Simulation summary

At the HSE06 level, Pb4SnTe5 (R-3m, no. 166) (under biaxial strain of -1% in the (0001) plane) shows a calculated Eg^dir of 0.946 eV. As measured, Pb0.8Sn0.2Te (alloy, Fm-3m) has a band gap of 0.21 eV (300 K, p-type, near-surface region, from extrapolation of capacitance curve, electrolyte capacitance-voltage).

According to LDA, PtSBr2 (P2_1/m, no. 11) has a calculated Eg^dir of 1.171 eV.

At the LDA level, CaMg3As2N6 (P1) shows a calculated Eg^dir of 2.794 eV.

At the evGW0@r2SCAN level, YScO3 (P2_1/m, no. 11) shows a calculated Eg^dir of 6.052 eV.